DFT results

When tetragonal (P42/nmc) HfO2 with La on 6.25% of the cation sites and Ta on 6.25% of the cation sites (clamped to the polar phase's (001) plane at 0% biaxial strain, in its own lowest orientation, one quasi-random Hf28La2Ta2O64 cell) is calculated with r2SCAN+rVV10 (remark: the tetragonal cell is distorted, and is tetragonal only on average), the density is 10.198 g/cm³ and the effective polar phonon frequency is 246 cm-1. When ZrO2 in the tetragonal P42/nmc structure with Tm replacing 12.5% of the cations, charge-balanced by vacancies on 3.12% of the O sites (no applied stress, one SQS realization with cell contents Zr28Tm4O62) is calculated with r2SCAN+rVV10, the density is 6.495 g/cm³ and the effective polar phonon frequency is 250 cm-1. We ran rev-vdW-DF2 on solid Ti(C17H29)(C7H7) (C17H29 has SMILES CC(C)c1c[c-](C(C)C)c(C(C)C)c1C(C)C, C7H7 has SMILES C1=CC=C[CH-]C=C1) (hypothetical molecular crystal built by substitution into the Zr analogue's structure, P21/c, 4 f.u. per primitive cell) and found that its density is 1.211 g/cm³ and its lattice constant along the unique axis is 8.413 Å. When wurtzite AlN with Mg on 8.33% of the cation sites and Si on 8.33% of the cation sites (stress-free, one quasi-random Al40Mg4Si4N48 cell) is calculated with r2SCAN+rVV10, the density is 3.253 g/cm³, the effective polar phonon frequency (perpendicular to c) is 664 cm-1 and the effective polar phonon frequency (along c) is 613 cm-1. We ran r2SCAN+rVV10 on monoclinic (P21/c) HfO2 with Sr on 3.12% of the cation sites and compensating vacancies on 1.56% of the O sites (clamped to the polar phase's (001) plane at +2% biaxial strain, in its own lowest orientation, one quasi-random Hf31SrO63 cell) and found that its density is 9.930 g/cm³ and its effective polar phonon frequency is 339 cm-1. We ran rev-vdW-DF2 on solid Ti(C14H16Ge) (C14H16Ge has SMILES [CH3][Ge]([CH3])([C]1=CC=CC=C[CH-]1)[c-]1cccc1) (molecular crystal, space group Pnma, 4 formula units per primitive cell) and found that its density is 1.643 g/cm³, its shortest lattice constant is 7.442 Å, its middle lattice constant is 11.892 Å and its longest lattice constant is 13.925 Å. When NbOCl3(s) (P-421m chain phase, primitive cell of 4 formula units) is calculated with rev-vdW-DF2, the density is 3.092 g/cm³, the lattice constant a is 10.893 Å and the lattice constant c is 3.897 Å. When solid W(C9H14Si)(CO)3 (C9H14Si has SMILES C[Si](C)(C)c1ccccc1) (hypothetical molecular crystal built by substitution into the Mo analogue's structure, P-1, 2 f.u. per primitive cell) is calculated with rev-vdW-DF2, the density is 2.068 g/cm³.